Calculated properties

Nb2C2H (space group P63/mmc) by r2SCAN → bulk modulus 291 GPa
BaSiO2Cl2 (space group P63/mmc, #194) by r²SCAN+rVV10 → bulk modulus 37 GPa
ScNi4Si4 (space group P4/mmm, #123) by r2SCAN → bulk modulus 129 GPa
Ti6BAs2 (space group P-62m, #189) by r2SCAN → bulk modulus 156 GPa
SnSb2 (space group P-3m1, #164) by r2SCAN → bulk modulus 58 GPa
Na3YI6 (space group R-3, #148) by PBE → bulk modulus 9 GPa
Ti2InB2 (space group P-6m2, #187) by PBE → bulk modulus 147 GPa
V2IrB2 (space group Cmmm, #65) by r2SCAN → bulk modulus 298 GPa
TbAgZn (space group Pnma, #62) by PBE → bulk modulus 69 GPa
La2YZr2Si4 (space group Pc) by r2SCAN → bulk modulus 88 GPa
CsLaCe2Br10 (space group I4/mmm) by r²SCAN+U → bulk modulus 35 GPa
CeTh7 (space group Fm-3m, #225) by r2SCAN → bulk modulus 49 GPa
Ni2CoSe3 (space group P63/mcm, #193) by r2SCAN → bulk modulus 93 GPa
Zr5Si2O4S4 (space group I4/mmm, #139) by PBE → bulk modulus 154 GPa
rock-salt LiBr (space group Fm-3m), no spin by r2SCAN → bulk modulus 28 GPa; vs experiment: LiBr (Fm-3m): bulk modulus 23.8 GPa
EuAuGe (space group P-6m2, #187) by r2SCAN → bulk modulus 65 GPa
BaPb2BrF5 (space group P4/nmm, #129) by r2SCAN → bulk modulus 42 GPa
NbXeBr5 (space group P-1, #2) by r²SCAN+rVV10 → bulk modulus 8 GPa
Li7Pt2As3 (space group P3m1) by r2SCAN → bulk modulus 71 GPa
Os3Si4As3 (space group Im-3m, #229) by r²SCAN+rVV10 → bulk modulus 201 GPa
KGdZr4S6 (space group P-3m1, #164) by r2SCAN → bulk modulus 90 GPa
MgUHf2N4 (space group I4/mmm, #139) by r2SCAN → bulk modulus 220 GPa
Rh4PbBiSb2 (space group Pm), no spin by r2SCAN → bulk modulus 119 GPa
MgIn3 (space group R-3m) by PBE → bulk modulus 36 GPa
NaCaRh4As4 (space group P4/mmm, #123) by r2SCAN → bulk modulus 62 GPa
CeScS2 (space group R-3m, #166) by PBE → bulk modulus 86 GPa
LiYb2ZnIn2 (space group P-6m2, #187) by r2SCAN → bulk modulus 44 GPa
RbSi3As3 (space group P2/m) by r2SCAN → bulk modulus 29 GPa
ScNiAs (space group F-43m, #216) by r2SCAN → bulk modulus 127 GPa
ThU2Se3S3 (space group P-62m, #189) by r2SCAN → bulk modulus 98 GPa
aluminum vanadate (space group Cmcm, #63), spin-paired calculation by r2SCAN → bulk modulus 122 GPa
LiFeP (space group P4/nmm, #129), spin-paired calculation by r2SCAN → bulk modulus 84 GPa